Computed values

Formula; Space group; Method; Shear modulus [GPa]; Young's modulus [GPa]
Be2PN3; Cc; GGA-PBE; 181; 425